Calculated properties

PbICl (space group Pnma, No. 62)
functional: r2SCAN shifted to the HSE06 gap+SOC
long-wavelength refractive index: 2.65
high-frequency dielectric constant: 7.04
n at 589 nm: 2.97
long-wavelength refractive-index anisotropy: 0.124
birefringence at 589 nm: 0.159
Abbe number: 5.2